borosilicate glass (Si₃₀B₈O₇₂ model, Si:B = 15:4), reaction B-O + HCl → B-Cl + H-O of one molecule with one B-O bond, at one 1.36 Å bond picked for a low transition state, with the attacked B bonded to 3 O, and the leaving O to 1 B and 1 Si at an angle of 138° to the bond / transition-state theory on r²SCAN+rVV10 (remark: not checked against measurements; the glass is a bond-switching model; the attacked bond doesn't fully break; no tunnelling or back reaction) / log10 of the pre-exponential factor in s⁻¹ at 900 °C, including the zero-point contribution: 11.6
methyl-terminated OSG (SiCOH) with Me/Si = 1.0 (Si₂₂C₂₂O₃₃H₆₆ cell), reaction Si-CH3 + HBr → Si-Br + CH4 of one molecule with one Si-CH3 bond, at one 1.84 Å bond picked as typical, with the attacked Si bonded to O at 1.62, O at 1.63, O at 1.63 and C at 1.84 Å, and the leaving C to 3 H and 1 Si at angles of 111°, 111° and 111° to the bond / transition-state theory on r²SCAN+rVV10 (remark: not checked against measurements; the glass is a bond-switching model; no tunnelling or back reaction) / log10 of the pre-exponential factor in s⁻¹ at 900 °C, including the zero-point contribution: 12.4
PSG with a 1:8 P:Si atomic ratio (modeled as Si₃₂P₄O₇₄), reaction P=O + HCl → P(Cl)-OH of one molecule with one P=O bond, at one 1.45 Å bond picked for a low transition state, with the attacked P bonded to 4 O, and the double bond's O to 1 P / transition-state theory on r²SCAN+rVV10 (remark: not checked against measurements; the glass is a bond-switching model; the highest of 2 saddles; no tunnelling or back reaction) / log10 of the pre-exponential factor in s⁻¹ at 900 °C, including the zero-point contribution: 11.8
WO₃ (amorphous), reaction W-O + H2S → W-SH + H-O of one molecule with one W-O bond, at one 2.02 Å bond picked as typical, with the attacked W bonded to 5 O, and the leaving O to 2 W at an angle of 170° to the bond / transition-state theory on r²SCAN+rVV10 (remark: not checked against measurements; a learned potential made the glass; other bonds change too; its cells are open ones, with large voids; rough, as the saddle's unstable mode wasn't resolved; the attacked bond doesn't fully break; no tunnelling or back reaction) / log10 of the pre-exponential factor in s⁻¹ at 25 °C, including the zero-point contribution: 12.1 / log10 of the pre-exponential factor in s⁻¹ at 400 °C, including the zero-point contribution: 11.8 / log10 of the pre-exponential factor in s⁻¹ at 900 °C, including the zero-point contribution: 11.7
hydrogenated amorphous silicon carbide (SiC:H) with 42% H (modelled as Si40C44H60), reaction Si-CH3 + H2S → Si-SH + CH4 of one molecule with one Si-CH3 bond, at one 1.88 Å bond picked as typical, with the attacked Si bonded to 4 C, and the leaving C to 3 H and 1 Si at angles of 106°, 108° and 120° to the bond / transition-state theory on r²SCAN+rVV10 (remark: not checked against measurements; the glass is a bond-switching model; no tunnelling or back reaction) / log10 of the pre-exponential factor in s⁻¹ at 25 °C, including the zero-point contribution: 13.4 / intrinsic rate constant at 400 °C with the molecule in place at the bond (log10 of the value in s⁻¹): 0.8 / log10 of the reaction rate per bond in s⁻¹ at 400 °C, in equilibrium with the gas at 1 bar: -11.8 / log10 of the pre-exponential factor in s⁻¹ at 400 °C, including the zero-point contribution: 13.4 / intrinsic rate constant at 900 °C with the molecule in place at the bond (log10 of the value in s⁻¹): 6.2 / log10 of the reaction rate per bond in s⁻¹ at 900 °C, in equilibrium with the gas at 1 bar: -4.4
amorphous GeSe, reaction Ge-Ge + H2 → Ge-H + H-Ge of one molecule with one Ge-Ge bond, at one 2.72 Å bond picked as typical, with the attacked Ge bonded to 2 Se and 1 Ge, and the leaving Ge to 2 Se and 2 Ge at angles of 114°, 115° and 127° to the bond / transition-state theory on r²SCAN+rVV10 (remark: not checked against measurements; a learned potential made the glass; no tunnelling or back reaction) / log10 of the pre-exponential factor in s⁻¹ at 25 °C, including the zero-point contribution: 13.0 / intrinsic rate constant at 400 °C with the molecule in place at the bond (log10 of the value in s⁻¹): 3.5 / log10 of the reaction rate per bond in s⁻¹ at 400 °C, in equilibrium with the gas at 1 bar: -2.2 / log10 of the pre-exponential factor in s⁻¹ at 400 °C, including the zero-point contribution: 12.1 / intrinsic rate constant at 900 °C with the molecule in place at the bond (log10 of the value in s⁻¹): 6.8 / log10 of the reaction rate per bond in s⁻¹ at 900 °C, in equilibrium with the gas at 1 bar: 1.4
amorphous SiOCN containing 11 atomic percent hydrogen (modeled as Si₄₀O₄₀N₁₈C₁₀H₁₄), reaction Si-N + H2S → Si-SH + H-N of one molecule with one Si-N bond, at one 1.74 Å bond picked as typical, with the attacked Si bonded to 3 O and 1 N, and the leaving N to 1 H and 2 Si at angles of 107° and 139° to the bond / transition-state theory on r²SCAN+rVV10 (remark: not checked against measurements; the glass is a bond-switching model; the attacked bond doesn't fully break; no tunnelling or back reaction) / log10 of the pre-exponential factor in s⁻¹ at 900 °C, including the zero-point contribution: 11.5
amorphous ZnSnO3, reaction Zn-O + NH3 → Zn-NH2 + H-O of one molecule with one Zn-O bond, at one 1.96 Å bond picked for a low product, with the attacked Zn bonded to 4 O, and the leaving O to 3 Zn and 1 Sn at angles of 98°, 109° and 148° to the bond / transition-state theory on r²SCAN+rVV10 (remark: not checked against measurements; a learned potential made the glass; other bonds change too; includes the molecule's move from another atom, where it may react more easily; the attacked bond doesn't fully break; no tunnelling or back reaction) / log10 of the pre-exponential factor in s⁻¹ at 25 °C, including the zero-point contribution: 14.4 / log10 of the pre-exponential factor in s⁻¹ at 400 °C, including the zero-point contribution: 13.4 / log10 of the pre-exponential factor in s⁻¹ at 900 °C, including the zero-point contribution: 13.1